Computed values

r2SCAN predicts that a Zn atom (bonded to 4 O; 3.79 Å from the defect) at interstitial H (charge -1; as a hydroxyl; nearest metals In at 2.6 Å, In at 2.7 Å, In at 2.7 Å, Zn at 2.8 Å and Ga at 2.9 Å) in In-Ga-Zn oxide (amorphous, 5:1:6 metal atomic ratio) (remark: not checked against measurements; a learned potential made the glass; metals trap two of the electrons, and in HSE06 such forms are almost never as stable as charge +1; includes a lasting rearrangement of the glass; without the cell's charged background, about 0.2 eV higher per unit of positive charge; with the core hole its sign may differ) has an initial-state Zn 1s binding energy relative to the average for zinc in the defect-free film of 0.23 eV and an initial-state zinc 1s core-electron binding energy minus that of the same atom without the defect of -0.02 eV.
rev-vdW-DF2//r²SCAN+rVV10 gives the reaction O-H* + HfCp(NMe2)3 → O-Hf(C5H5)(NMe2)2* + HNMe2 (HfCp(NMe2)3 = (cyclopentadienyl)tris(dimethylamido)hafnium) at a full inhibitor layer of hexafluoroacetylacetone (enol) (bound by Hhfac + OH* → C5HO2F6* + H2O; 2.5 per nm²) on non-crystalline HfO2 with 6.7 surface OH groups per square nanometer (lateral cell area: 1.19 nm²) (remark: not checked against measurements; from a constrained structure, not a true saddle; one patch of a glass that a learned potential made) an apparent barrier (transition state vs. separated reactants) of 4.34 eV, an activation energy from the adsorbed state of 4.95 eV and a transition-state destabilization by the inhibitor (positive if raised), inhibited minus uninhibited surface at their respective best sites of 5.75 eV.
rev-vdW-DF2 predicts that Mo(OH)Cl4* + H* → MoCl4* + H2O* on Si-terminated tetragonal MoSi2(112) (remark: this method puts whole depositions too far uphill) has an energy of reaction with all species adsorbed separately of 1.17 eV.
harmonic transition-state theory on RPBE//rev-vdW-DF2 predicts that scission of surface-bound CCN into surface-bound CN and a carbon adatom on Ir(211) has a log10 k_f(200 °C) in s⁻¹ of 3.8, a log10 k_f(300 °C) in s⁻¹ of 5.4, a log10 k_f(400 °C) in s⁻¹ of 6.6 and a log10 of the reverse rate constant in s⁻¹ at 300 °C, per site at unit coverages of 1.3.
B2GP-PLYP-D3(BJ)//ωB97X-D3(BJ) gives gaseous MoCpCl(CO)2 (name: dicarbonylchloro(cyclopentadienyl)molybdenum) (remark: a ground state's spin is unsure) an electronic energy of the triplet state with respect to the singlet state of 0.27 eV.
rev-vdW-DF2 gives the band of the rock of CH2 bonded to C and Si (the lower in wavenumber of 2 such; one mode per cell) at the reacting site after the step O-H* + Si(nPr)(OMe)3 → O-Si(nPr)(OMe)2* + MeOH on α-cristobalite SiO2(101) with 4.9 single silanols per nm² (1.6 nm² cell) (remark: not checked against measurements; the product may have lower forms) an infrared band strength per cell for out-of-plane polarisation of 0.2 km/mol.
HSE06 predicts that Si on Ga's site next to a vacancy of Ga in InGaZnO4 (P2/m) (Ga and Zn ordered in rows, charge -1, spin 1/2, about C1 symmetry, nucleus: O with 2 Ga at 1.89 to 2.20 Å and 2 Zn at 1.98 to 1.99 Å, 2.55 Å from the atom with the most spin) (remark: this charge is never the stable one; the sign means little, as η is near 1) has a quadrupolar coupling constant χ of oxygen-17 of 3.07 MHz and an asymmetry parameter of the electric-field-gradient (EFG) tensor of 0.96.
r²SCAN ΔSCF on r²SCAN+rVV10 geometries gives a surface Mo atom (bonded to 10 Mo, and to Mo and Cl of the adsorbate; level with the adsorbate-free surface's top heavy atom) beside intact adsorbed MoO2Cl2 on bare Mo(110) (coverage 0.89 per nm²) (remark: its lab check passed, but had no case like this; partly dissociated, with a bond stretched by over 18%; at best metastable, as a reacted form is lower) a Mo 3d5/2 binding energy (referenced to the Fermi level, calibrated to one measured line) of 227.56 eV, a molybdenum 3d5/2 core-electron binding energy shift (ΔCEBE) from the same level in the substrate of -0.34 eV, a Mo 3d5/2 XPS shift due to initial-state effects, measured from the substrate's own peak of -0.32 eV and a final-state contribution to the Mo 3d5/2 core-level shift relative to the substrate peak of -0.02 eV.
r²SCAN + Landauer transport gives Ag at the Σ7 (21-30)[0001] symmetric tilt grain boundary in hcp Ru (substituting for Ru, 3.28 solute atoms per nm²) (remark: this method missed its lab check on pure metals' clean boundaries; may not be converged) a ΔRA relative to the clean boundary of 0.232 fΩ m², a resistance-area product of 0.808 fΩ m², a mean electron reflection probability of 54.2 % and a Landauer conductance divided by cross-sectional area of 0.6708 ×10¹⁵ S/m².
r²SCAN+rVV10 predicts that a surface Si atom (bonded to 3 Si, and to Cl of the adsorbate; 1.6 Å below the adsorbate-free surface's top heavy atom) beside reacted SiHCl3 (split into Cl2H2OSi (with OH from the slab, with no bond to the surface) and Cl (on Si)) on Si(100)-(2×1), with one OH and one H on each dimer, and every OH on the same side of the row (coverage 0.85 per nm²) (remark: other products may be lower) has a minimum Si–Si bond length of 2.35 Å, a longest Si–Si bond of 2.41 Å and a distance from surface Si to the bonded Cl atom of the adsorbate of 2.10 Å.
HSE06 on r²SCAN geometries gives a Zn atom (neighbours O at 1.90, 1.91 and 2.04 Å; H at 1.68 Å; nearest metal Zn at 2.92 Å; 1.68 Å from the defect) at an O vacancy holding one H (charge -1; as H on metal; the missing O was bonded to 3 In and 1 Zn; nearest metals Zn at 1.7 Å, In at 2.1 Å, In at 2.4 Å, In at 2.5 Å and In at 3.5 Å) in In-Ga-Zn oxide (amorphous, 3:1:2 metal atomic ratio) (remark: such values missed their lab check; a learned potential made the glass; it may ionize in a larger cell; metals trap two of the electrons, and in HSE06 such forms are almost never as stable as charge +1) an electric quadrupole interaction constant C_Q(⁶⁷Zn) of -19.7 MHz and an EFG tensor asymmetry of 0.75.
RPBE//rev-vdW-DF2 gives the reaction Ni(Cp)* + H* → Ni* + CpH* on Al/Ni-terminated NiAl(110) (remark: this method puts whole depositions too far uphill) an energy of reaction with all species adsorbed separately of 1.89 eV.